Na3RhSi [P4/mmm] / r²SCAN / cell volume per atom: 26.6 Å^3/atom
thorium monotelluride [P-6m2] / r2SCAN+rVV10, for the best-conducting or the mean polarisation (remark: above a zero of ε1 at 0.20 eV that is too damped to count) / energy ħω_pl of the lowest plasma resonance (highest-conductivity or mean polarisation): 2.34 eV
Nb2BS2 [R-3m] / r2SCAN+D3 / magnetization M: 0.00 μB per atom
Ta2O3BrCl3 [Cm] / r2SCAN+D4 / min. optical phonon freq.: 49 cm-1 / highest zone-centre phonon wavenumber with the longitudinal-optical (LO) correction: 949 cm-1 / total hyperbolic bandwidth: 707 cm-1 / wavenumber of the lowest infrared-active vibration: 71 cm-1